Simulation summary

Q: What does HSE06 give for Sc₂(CH₂O₂N)(OCN)(OH)₃F (space group P1, No. 1)?
A: The volume is 11.3 Å³/atom.

Task: estimate the Boltzmann equation in r2SCAN result for Au₇InGa₃Rh₃O₁₄ (space group P3̄, No. 147).
Answer: ratio of the best direction's lattice thermal conductivity to the worst's at 300 K by the Boltzmann equation in r2SCAN 1.58, lattice thermal conductivity in its worst direction at 300 K by the Boltzmann equation in r2SCAN 11.02 W/(m K), mean width of the phonons, as a share of their frequency, at 300 K by the Boltzmann equation in r2SCAN 1.15 %, mean lattice thermal conductivity at 300 K by the Boltzmann equation in r2SCAN 13.16 W/(m K) and mean lattice thermal conductivity in r2SCAN at 300 K in grains of 50 nm 5.5 W/(m K)

Q: What does PBEsol give for cubic CdO₂?
A: The energy of formation is -0.57 eV/atom.

Q: What does r2SCAN with spin-orbit coupling give for Li₃ScTi₄Co₂Ni₃Ge₅ (space group C2, No. 5) (temperature: 600, doping: 21)?
A: The conductivity mass with 10²¹ electrons per cm³ at 600 K is 2.84 mₑ, the peak power factor with electrons at 600 K for 10 fs is 22.2 μW/(cm K²), the peak power factor with electrons at 600 K for 10 fs along the best axis is 40.3 μW/(cm K²), the conductivity mass with 10²¹ holes per cm³ at 600 K is 3.69 mₑ, the peak power factor with holes at 600 K for 10 fs is 41.9 μW/(cm K²) and the peak power factor with holes at 600 K for 10 fs along the best axis is 44.2 μW/(cm K²).

Task: estimate the r2SCAN result for Ge3O4(AsO4) (space group P-4).
Answer: density 3.50 g/cm³, energy above competing phases 214 meV/atom and cohesive energy 4.53 eV/atom

Task: estimate the Boltzmann transport with scattering in proportion to the density of states (r2SCAN's bands fitted to HSE06's, with spin-orbit coupling) result for ZnAl₂GeN₄ (space group I4̄, No. 82) (temperature: 600, bands: hse06, doping: 21).
Answer: Seebeck coefficient with 10²¹ holes per cm³ at 600 K, with scattering in proportion to the density of states 158 μV/K

Task: estimate the r2SCAN result for the (110) surface of SiB3 (space group Imma).
Answer: ionization energy 5.05 eV

Q: What does r2SCAN give for ordered Ga₀.₂₅Al₀.₇₅ (space group P6₃/mmc, No. 194)?
A: The net moment is 0.00 μB/atom.

Q: What does G0W0@r2SCAN give for AlSbO₄ (space group I4₁md, No. 109)?
A: The theoretical band gap by G0W0 to which the spectrum is moved is 4.49 eV and the theoretical band gap by G0W0 is 4.49 eV.

Q: What does r2SCAN give for YC (space group C2/m, No. 12)?
A: The bulk modulus is 54 GPa.

Q: What does r2SCAN+D4 give for the (101̄2) surface plane of ZnSi₂ (space group P6₃/mmc, No. 194)?
A: The work function is 4.17 eV.

Task: estimate the r2SCAN result for Y2InN3 (space group Immm).
Answer: energy of formation -1.27 eV/atom